First-principles data

| Formula | System | Functional | Result |
|---|---|---|---|
| In(CH3)2F + Al(CH3)3 → In(CH3)3 + Al(CH3)2F (gas-phase ligand exchange) | - | ωB97X-D3(BJ) | In-C distance (new bond in the first product) 2.15 Å; In-C Mayer bond order (new bond in the first product) 1.03; Hirshfeld charge on the In in the first product 0.60 e; Al-F distance (new bond in the second product) 1.67 Å; Al-F Mayer bond order (new bond in the second product) 1.06; Hirshfeld charge on the Al in the second product 0.65 e |
| reactant complex of the gas-phase ligand exchange In(CH3)3 + Si(CH3)3(N(CH3)2) → In(N(CH3)2)(CH3)2 + Si(CH3)4 | multiplicity = 1 | ωB97X-D3(BJ) | In-C distance (bond that the reaction breaks) 2.17 Å; In-C Mayer bond order (bond that the reaction breaks) 1.03; Si-N distance (bond that the reaction breaks) 1.79 Å; Si-N Mayer bond order (bond that the reaction breaks) 0.87; In-N distance (bond that the reaction forms) 2.41 Å; In-N Mayer bond order (bond that the reaction forms) 0.22 |